First-principles data

amorphous SiO2 film surface with an areal OH density of 4.1/nm², reaction O-[C5H15N2Si]* + MoO2Cl2 → O-MoOCl2(O[C5H15N2Si])* at a full inhibitor layer of tris(dimethylamino)(methyl)silane (bound by SiMe(NMe2)3 + H* → SiC5H15N2* + C2H7N; 1.4 per nm²), supercell area of 1.45 nm² | r2SCAN+rVV10 (remark: an unconfirmed saddle; one patch of a glass that a learned potential made; other bonds change too; the slab has a lower form) | transition-state Bader charge of the reacting Si atom 3.15 e | transition-state Bader charge of the reacting Mo atom 2.60 e
a-Si3N4 with 4.3 NH2/nm² and 4.3 NH/nm², reaction [C6H4N3]* + HfCl4 → Cl* + [C6H4N3]HfCl3 at a full inhibitor layer of benzotriazole (bound by benzotriazole + NH2* → C6H4N3* + NH3; 3.4 per nm²), less one molecule per cell,, supercell area of 1.16 nm² | r2SCAN+rVV10 (remark: an unconfirmed saddle; one patch of a glass that a learned potential made; the slab has a lower form) | transition-state Bader charge of the reacting Si atom 3.08 e | transition-state Bader charge of the reacting N atom -0.17 e | transition-state Bader charge of the reacting Hf atom 2.50 e | transition-state Bader charge of the reacting Cl atom -0.73 e